Calculated properties

According to DFT-r2SCAN, Zr8C3N4 (space group C2/m) has a CIE L* of 76, a colour parameter a* of 0.00, a CIE b* of 14 and a chroma (C*_ab) of 14.

According to DFT-r2SCAN, Zn2Au5Mg (space group Fmm2) has an absorptive part of the interband relative permittivity at 3 eV of 7.6 and an absorptive part of the interband relative permittivity at 5 eV of 4.3.

At the DFT-r2SCAN level, TaNb5Mo4 (space group P4/mmm) shows a CIE L* of 80, a colour parameter a* of 2, a CIE b* of 0.00 and a chroma (C*_ab) of 2.

According to DFT-r2SCAN, Sc3As (space group Cmcm) (remark: metallic, and in good metals electrons carry most of the heat) has a Pugh's ratio B/G of 1.58, a longitudinal sound velocity v_L of 5.91 km s⁻¹, a v_t of 3.46 km s⁻¹, an average acoustic velocity of 3.84 km s⁻¹, a Θ_D of 411 K and a κ_ph,min of 0.92 W/(m K).

At the DFT-r2SCAN level, Pb2Pd3As (space group Cmc2_1) shows a palladium 4d occupation number per atom of 9.2, a normalized first moment of the occupied Pd 4d projected density of states about E_F of -3.23 eV, a lead 6s occupation number per atom of 1.7, a normalized first moment of the occupied Pb 6s projected density of states about E_F of -8.48 eV, a lead 6p occupation number per atom of 2.3 and a normalized first moment of the occupied Pb 6p projected density of states about E_F of -3.01 eV.

At the DFT-r2SCAN level, Fe2MgLa2 (space group Cmmm) shows a site-projected magnetic moment of La of -0.26 Bohr magnetons and a site-projected magnetic moment of Fe of 2.76 Bohr magnetons.

At the r²SCAN+rVV10 level, Pb2BaTe3 (space group Immm) shows a mean atomic volume of 37.2 Å³ per atom.

According to DFT-r2SCAN, Zn3Pd2Nb (space group P4/mmm) has a reflectivity at 450 nm of 48 %, a reflectivity at 550 nm of 55 %, a reflectivity at 633 nm of 64 % and a reflectivity at 650 nm of 65 %.

According to r²SCAN+rVV10, C12H12CuN2O6 (space group Cc) has a C44 of 25.8 GPa, a C55 of 13.0 GPa, a C66 of 12.5 GPa, a C15 of 7.9 GPa, a C25 of 18.0 GPa and a C35 of 11.8 GPa.

According to r²SCAN+rVV10 shifted to the HSE06 gap, Ga2HgBr8 (space group C2/m) has an energy at which direct absorption first reaches 1 per micrometre of 3.35 eV, a calculated onset–gap separation (E_onset − E_gap) of 0.14 eV, an energy at which direct absorption first reaches 10 per micrometre of 3.70 eV, a direct optical absorption coefficient α at λ = 589 nm of 0.00 per μm and a photovoltaic efficiency limit of a 0.5 μm film from direct optical transitions of 2.0 %.

According to r²SCAN+U, IrCuTeO6 (space group C2/c) has a magnetization M of 0.22 Bohr magnetons per atom.

According to r²SCAN+rVV10, Ga5AgSe8 (space group P-42m) has an in-plane (ab) electron effective mass of 0.16 m_0 and an electron effective mass along c of 0.20 m_0.

At the r²SCAN shifted to the HSE06 gap level, Mg3B7O13F boracite shows an energy at which direct absorption first reaches 1 per micrometre of 7.64 eV, a calculated onset–gap separation (E_onset − E_gap) of 0.58 eV, an energy at which direct absorption first reaches 10 per micrometre of 8.49 eV, a direct optical absorption coefficient α at λ = 589 nm of 0.00 per μm and a photovoltaic efficiency limit of a 0.5 μm film from direct optical transitions of 0.0 %.

According to DFT-r2SCAN, TaNi3Al2 (space group P4/mmm) has a modulus of rigidity (G) of 73.2 GPa, an elastic modulus of 195 GPa, a Poisson's ratio σ of 0.33, a calculated density of 9.12 g/cm^3, a bulk modulus of 194 GPa and a universal anisotropy factor A_U of 2.7.

At the r²SCAN+rVV10 level, PdSr4 (space group I4/mmm) shows a Pd-site V_zz of 1.23 ×10²¹ V/m², a (V_xx − V_yy)/V_zz at the Pd site of 0.00, a magnitude of the Pd quadrupole coupling constant of 19.6 MHz and a highest NQR transition frequency for Pd of 5.89 MHz.

At the r²SCAN+rVV10 level, ordered KI0.375Br0.5Cl0.125 (space group R-3m) shows an electron band mass of 0.38 m_0.

According to DFT-r2SCAN, Ti3V (space group Fm-3m) has a small-sphere absorption in water over the 400–700 nm range of 13 μm²/μm³ and a small-sphere absorption in water over the 700–1350 nm range of 6.0 μm²/μm³.

At the DFT-r2SCAN level, Ru-99 Moessbauer spectrometry of Ga2Ru2YB (space group P4/mmm) shows a δ_IS (Ru, rel. to Ru metal) of -0.34 mm/s, an eQV_zz(Ru) of -0.53 mm/s, a Ru-site V_zz of -6.81 ×10²¹ V/m² and a (V_xx − V_yy)/V_zz at the Ru site of 0.42.

At the r²SCAN+rVV10 level, TiTeSe4 (space group Imma) shows a mean atomic volume of 25.8 Å³ per atom.

According to r²SCAN shifted to the HSE06 gap, Na3NdB2O6 (space group P2_1/c) has a refractive index extrapolated to infinite wavelength of 1.64, a high-frequency dielectric constant ε_∞ of 2.69, a real part of the complex refractive index at 589 nm of 1.66, a Δn (long-wavelength limit) of 0.021, a 589 nm birefringence of 0.023 and an Abbe's number of 55.

At the DFT-r2SCAN level, Al2Pd9Fe (space group P4/mmm) shows a minimum iron–palladium bond distance d_min of 2.72 Å, a minimum palladium–aluminum bond distance d_min of 2.72 Å and a closest Pd–Pd contact distance of 2.72 Å.

At the DFT-r2SCAN level, RhCaAs (space group P-62m) shows a bare plasma frequency ω_pl of 3.80 eV, a √⟨v_F²⟩ of 7.10 ×10⁵ m/s, a ρλ of 25.1 ×10⁻¹⁶ Ω m², an ω_p,min of 0.97 eV, a ħω_p (max) of 6.44 eV and a resistivity–mean free path product along the best axis of 8.85 ×10⁻¹⁶ Ω m².

At the DFT-r2SCAN level, InZr3C (space group Cmcm) shows a Zr-4d N(E_F) per eV per Zr atom of 0.85, an In-5s N(E_F) per eV per In atom of 0.028, an In-5p N(E_F) per eV per In atom of 0.24 and a C-2p N(E_F) per eV per C atom of 0.065.

According to r²SCAN+rVV10, Ag(NH3)2F·2NH3 (space group Pnna) has a formation energy per atom of -0.50 eV atom⁻¹.

According to DFT-r2SCAN, PtCuSi (space group F-43m) has an electronic density of states N(E_F) with SO coupling of 0.40 per eV per atom and a cohesive energy per atom with spin-orbit coupling (SOC) of 4.95 eV atom⁻¹.

According to r²SCAN+rVV10, Ba4SbSe2Br (space group I4/mmm) has a calculated smallest direct gap of 0.78 eV and a calculated band gap with SOC of 0.62 eV.

At the DFT-r2SCAN level, ordered Hg0.25Zn0.75S (space group Pmn2_1) shows a r2SCAN band gap without spin-orbit coupling of 1.75 eV.

According to DFT-r2SCAN, V3TaC (space group Pnma) has a tantalum 5d occupation number per atom of 4.0, a normalized first moment of the occupied Ta 5d projected density of states about E_F of -2.17 eV, a vanadium 3d occupation number per atom of 4.0, a normalized first moment of the occupied V 3d projected density of states about E_F of -1.79 eV, a carbon 2p occupation number per atom of 3.5 and a normalized first moment of the occupied C 2p projected density of states about E_F of -4.35 eV.

At the DFT-r2SCAN level, Ga4Zr5 (space group P6_3/mcm) shows a mean atomic volume of 19.4 Å³ per atom.

At the r²SCAN+rVV10 level, C6H6N9Na3O3 (space group P-62c) shows a formation energy per atom of -0.53 eV atom⁻¹.

At the DFT-r2SCAN level, Y6Zn2S (space group P21/c) shows a magnetization M of 0.22 Bohr magnetons per atom.

According to DFT-HSE06, Sc2S (space group P6_3mc) has a largest absolute integrated magnetization in any Sc atomic sphere of 0.13 Bohr magnetons.